DFT results

* Si, Ga_{Si}–C_{i}, spin state with total moment 0 μB for defect charge +1 and 1 μB for defect charge 0, metastable form of the defect at charge 0: r²SCAN (remark: it has rearranged away from the named sites; one vibration describes it poorly; from an extrapolated curve; such values missed their lab check) S_HR in charge state 0, from the geometry of charge state +1 36
* β-Si3N4 in P63/m, Cd on Si's site, net spin 1 μB at charge +1 and 2 μB at charge 0: HSE (remark: the spin is unsure; a lower electronic state was found; one vibration describes it poorly; such values missed their lab check) S_HR in charge state +1, from the geometry of charge state 0 6.4, ħΩ (charge +1, +1/0 configuration coordinate) 82 meV, S_HR in charge state 0, from the geometry of charge state +1 110, ħΩ (charge 0, +1/0 configuration coordinate) 33 meV, full width at half maximum of the emission band at 0 K for electron capture at charge +1 0.80 eV
* quartz (SiO2) in P3_221, Au_{Si} center, spin state with total moment 1 μB for defect charge -2 and 0 μB for defect charge -3, metastable form of the defect at charge -2: HISS (remark: an unsure charge correction; one vibration describes it poorly; such values missed their lab check) S_HR in charge state -2, from the geometry of charge state -3 65, ħΩ (charge -2, -2/-3 configuration coordinate) 19 meV, S_HR in charge state -3, from the geometry of charge state -2 75, ħΩ (charge -3, -2/-3 configuration coordinate) 18 meV, emission bandwidth at 0 K for hole capture by a center of charge -3 0.53 eV
* 4H-SiC in P6_3mc, H_{i} center, total spin moment of 0 μB in the +1 charge state and 1 μB in the 0 charge state: HISS (remark: one charge is never the lowest (negative U); one vibration describes it poorly; such values missed their lab check) S_HR in charge state +1, from the geometry of charge state 0 20, ħΩ (charge +1, +1/0 configuration coordinate) 150 meV, ħΩ (charge 0, +1/0 configuration coordinate) 78 meV
* monoclinic InGaZnO4 in P2/m, Sn_{Ga}–v_{O}, cation-ordered structure, O site coordinated by 1 Ga + 3 In, average distance 2.15 Å, total magnetic moment 0 μB for q = +3 and 1 μB for q = +2, metastable configuration for q = +2: HSE (remark: one charge is never the lowest (negative U); the pair isn't bound at some charges; one vibration describes it poorly; such values missed their lab check) S_HR in charge state +3, from the geometry of charge state +2 76, ħΩ (charge +3, +3/+2 configuration coordinate) 17 meV, ħΩ (charge +2, +3/+2 configuration coordinate) 21 meV
* monoclinic HfO2 in P21/c, interstitial N, net spin 0 μB at charge -1 and 1 μB at charge -2: r²SCAN (remark: one charge is never the lowest (negative U); one vibration describes it poorly; such values missed their lab check) S_HR in charge state -1, from the geometry of charge state -2 83, ħΩ (charge -1, -1/-2 configuration coordinate) 30 meV, ħΩ (charge -2, -1/-2 configuration coordinate) 30 meV
* α-Al2O3 in R-3c, Ir_{i} center, total spin moment of 0 μB in the -1 charge state and 1 μB in the -2 charge state: DD-r²SCAN (remark: the same atoms are lower as another defect; one vibration describes it poorly; such values missed their lab check) S_HR in charge state -1, from the geometry of charge state -2 93, ħΩ (charge -1, -1/-2 configuration coordinate) 28 meV, ħΩ (charge -2, -1/-2 configuration coordinate) 30 meV, emission bandwidth at 0 K for hole capture by a center of charge -2 0.60 eV
* zircon-type HfSiO4, v_{Hf} center, total spin moment of 0 μB in the 0 charge state and 1 μB in the -1 charge state: HSE (remark: a lower electronic state was found; one charge is never the lowest (negative U); one vibration describes it poorly; such values missed their lab check) S_HR in charge state 0, from the geometry of charge state -1 29, ħΩ (charge 0, 0/-1 configuration coordinate) 97 meV, S_HR in charge state -1, from the geometry of charge state 0 150, ħΩ (charge -1, 0/-1 configuration coordinate) 30 meV
* wurtzite AlN in P63mc, Sn on Al's site, net spin 1 μB at charge 0 and 0 μB at charge -1: HISS (remark: one charge is never the lowest (negative U); one vibration describes it poorly; such values missed their lab check) S_HR in charge state 0, from the geometry of charge state -1 34, ħΩ (charge 0, 0/-1 configuration coordinate) 37 meV, S_HR in charge state -1, from the geometry of charge state 0 28, ħΩ (charge -1, 0/-1 configuration coordinate) 52 meV, emission bandwidth at 0 K for hole capture by a center of charge -1 0.52 eV
* MgO, S_{O} center, total spin moment of 0 μB in the +2 charge state and 1 μB in the +1 charge state: r²SCAN (remark: the spin is unsure; one charge would lose its carrier to a band; one vibration describes it poorly; from an extrapolated curve; such values missed their lab check) S_HR in charge state +2, from the geometry of charge state +1 10
* hexagonal La2O3 in P-3m1, Zn_{La} center, total spin moment of 0 μB in the -1 charge state and 1 μB in the -2 charge state: HISS (remark: one charge is never the lowest (negative U); one vibration describes it poorly; such values missed their lab check) S_HR in charge state -1, from the geometry of charge state -2 54, ħΩ (charge -1, -1/-2 configuration coordinate) 29 meV, ħΩ (charge -2, -1/-2 configuration coordinate) 19 meV
* GaN, Ni_{i} center, total spin moment of 2 μB in the +2 charge state and 1 μB in the +1 charge state: r²SCAN (remark: one vibration describes it poorly; such values missed their lab check) S_HR in charge state +2, from the geometry of charge state +1 46, ħΩ (charge +2, +2/+1 configuration coordinate) 20 meV, S_HR in charge state +1, from the geometry of charge state +2 45, ħΩ (charge +1, +2/+1 configuration coordinate) 18 meV, full width at half maximum of the emission band at 0 K for electron capture at charge +2 0.31 eV
* monoclinic Ga2O3, C_{i} center, spin state with total moment 1 μB for defect charge +3 and 0 μB for defect charge +2, metastable form of the defect at charge +2: r²SCAN (remark: one charge is never the lowest (negative U); one vibration describes it poorly; from an extrapolated curve; such values missed their lab check) S_HR in charge state +2, from the geometry of charge state +3 43